r²SCAN+rVV10 gives the reaction O-Mo(NtBu)2(NMe2)* + H2O → O-Mo(NtBu)(NHtBu)(NMe2)(OH)* (addition across a double bond; following O-H* + Mo(NtBu)2(NMe2)2 → O-Mo(NtBu)2(NMe2)* + HNMe2; the grafted Mo is bonded to one O of the surface) on α-cristobalite SiO₂(101) terminated by 4.9 non-geminal single silanol groups per nm² (1.63 nm² slab cell) (remark: not checked against measurements) a forward reaction barrier from the adsorbed state of 0.49 eV, an ETS relative to separated reactants of -0.27 eV and a reverse barrier of 0.34 eV.